Calculated properties

Q: What does r2SCAN+rVV10 give for CsKS2SeTi (C2/m, No. 12)?
A: The electron mass (along b) is 1.6 m_e and the electron mass (at 9° from the normal to the ab plane) is 32 m_e.

Task: estimate the DFT (r2SCAN) result for Ga8La3Pd3 (Immm, No. 71).
Answer: absorption of a small sphere in water (400 to 700 nm) 12 μm²/μm³ and absorption of a small sphere in water (700 to 1350 nm) 3.4 μm²/μm³

Task: estimate the DFT (r2SCAN) result for La2Pt3ZnSi4 (P-4m2).
Answer: bulk modulus 139 GPa

Q: What does r2SCAN+rVV10 give for HfTiSe4 (C2/m)?
A: The calculated least direct gap is 0.05 eV and the calculated band gap with spin-orbit coupling is 0.00 eV.

Task: estimate the DFT (r2SCAN) result for Cu4HfSc3 (R-3m, No. 166).
Answer: width of hyperbolic range 0.00 eV and mean interband ε2 from 800 to 2500 nm 28

Q: What does DFT (r2SCAN) give for Y2MgRu2 (Immm)?
A: The nearest neighbours (Ru–Ru) is 2.45 Å, the nearest neighbours (Mg–Ru) is 2.75 Å and the nearest neighbours (Y–Ru) is 2.95 Å.

Q: What does r2SCAN+rVV10 give for Br6RbScZn (P312, No. 149)?
A: The calculated least direct gap is 3.36 eV.

Q: What does r2SCAN+rVV10 give for BrLaO7Pb6 (Cmcm, No. 63)?
A: The electron mass (along c) is 0.34 m_e, the electron mass (along a) is 0.36 m_e and the electron mass (along b) is 0.49 m_e.

Q: What does DFT (r2SCAN) give for Pd6SnTi (P4/mmm, No. 123)?
A: The resistivity times mean free path along worst axis is 28.7 ×10⁻¹⁶ Ω m².

Task: estimate the DFT (r2SCAN) result for YNi3Si (P4mm).
Answer: elastic constant (C11) 206 GPa, elastic constant (C12) 85.1 GPa, elastic constant (C13) 130 GPa, elastic constant (C33) 233 GPa, elastic constant (C44) 84.4 GPa and elastic constant (C66) 55.9 GPa

Q: What does r2SCAN+rVV10 give for Cl6LiSbSn (P312, No. 149)?
A: The nearest neighbours (Li–Cl) is 2.56 Å, the nearest neighbours (Sb–Cl) is 2.66 Å and the nearest neighbours (Sn–Cl) is 2.84 Å.

Task: estimate the DFT (r2SCAN) result for C6H8Ag2N4O6S (P-1, No. 2).
Answer: r2SCAN gap without the coupling 1.46 eV

Task: estimate the DFT (r2SCAN) result for AlP3 (R-3m).
Answer: resistivity times mean free path along worst axis 208 ×10⁻¹⁶ Ω m²

Task: estimate the DFT (r2SCAN) result for HfRhRuSc (P4mm, No. 99).
Answer: colour CIELAB (L*) 73, colour CIELAB (a*) 3, colour CIELAB (b*) 7 and colour CIELAB (C*) 8

Q: What does DFT (r2SCAN) give for C14 Laves phase Tc2Zr?
A: The resistivity times mean free path along worst axis is 12.3 ×10⁻¹⁶ Ω m².

Q: What does r2SCAN+rVV10 shifted to the HSE06 gap give for C2H7O8PSr (P21/c, No. 14)?
A: The refractive index at long wavelengths is 1.60, the electronic permittivity is 2.57, the refractive index at 589 nm is 1.61, the birefringence at long wavelengths is 0.068, the birefringence at 589 nm is 0.070 and the Abbe number is 69.